DFT results

Lu- and Nb-codoped o-HfO2 (Pca2₁), Lu at 12.5% and Nb at 12.5% of the cation sublattice, stress-free, one quasi-random Hf24Lu4Nb4O64 cell, uniform polarization reversal through the tetragonal structure by r2SCAN+rVV10 (remark: not checked against measurements) => transition-state energy for polarization switching, relative to the initial polar state 61.0 meV per formula unit, energy difference between the reversed and initial states at fixed dopant positions -2.0 meV per formula unit, switched charge density along c divided by two (P_s) 54.6 μC/cm2
a-InGaZnO4, reaction Ga-O + HF → Ga-F + H-O of one molecule with one Ga-O bond, at one 1.89 Å bond picked for a low product, with the attacked Ga bonded to 5 O, and the leaving O to 2 Ga and 1 Zn at angles of 96° and 149° to the bond, in the product by r2SCAN+rVV10 (remark: a learned potential made the glass; other bonds change too; the molecule falls apart with no barrier; the attacked bond doesn't fully break) => Bader charge on the attacked Ga atom 2.01 e, AIM charge on the departing oxygen atom -1.33 e, Bader charge on the F atom of the molecule -0.80 e, Bader charge of the transferred hydrogen 0.66 e